1. TaNb6 in I4/mmm, +2.4% biaxial strain in the (001) plane: HSE06 mean in-plane stress, positive in tension 4.681 GPa
2. SnNd2LaO in No. 123, +2% biaxial strain parallel to (001): r²SCAN mean in-plane stress, positive in tension 2.043 GPa
3. GaAlBi2 in Pmm2, +3% biaxial strain in the (001) plane: BEEF-vdW mean in-plane stress, positive in tension 1.457 GPa
4. NiPtCo2 in No. 38, -4.5% biaxial strain parallel to (100): PBEsol (remark: doubtful) mean in-plane stress, positive in tension -27.53 GPa
5. Ni2RhCr in No. 22, -2.4% biaxial strain parallel to (001): MACE-MPA-0 (machine-learned potential) mean in-plane stress, positive in tension -9.540 GPa
6. SrCaPt4Sb4 in P4mm, +4.5% biaxial strain in the (001) plane, other dimensions held: OFR2 mean in-plane stress, positive in tension 7.271 GPa
7. Zn2Pt2Sm in No. 123, +0.8% biaxial strain parallel to (110): SevenNet-0 (machine-learned potential) (remark: doubtful: it relaxed to a cell whose proportions differ from the given one's by over 8%) mean in-plane stress, positive in tension 1.005 GPa
8. Sb2InSn in No. 123, -1% biaxial strain parallel to (001): HSE06 mean in-plane stress, positive in tension -1.751 GPa